{"formula": "Sr14Al8Ge3", "sg": "R-3", "case": "(10-11) surface, ending in SrAl (out of Sr3Al2) over Al, from the bulk band edges", "xc": "HSE", "CBM depth below vacuum [eV]": 2.66}
{"formula": "CsCeF5", "sg": "P2_1/c", "case": "(010) slab, outermost layer 2 Cs, subsurface 4 F, from the bulk band edges", "xc": "r²SCAN", "CBM depth below vacuum [eV]": 4.18}